amorphous HfO2 with an OH surface density of 6.7 per nm², recoil ejection of H from the surface, PKA: outermost H with 1 H–O bond to the surface, direction: outward normal, cell: 1.19 nm², temperature: 0 K by r2SCAN molecular dynamics (remark: not checked against measurements; a weaker kick sends it skimming sideways, and might free it in the end; a learned potential made the glass) => critical recoil energy 6.02 eV, ratio of threshold recoil energy to frozen-atom removal energy 1.18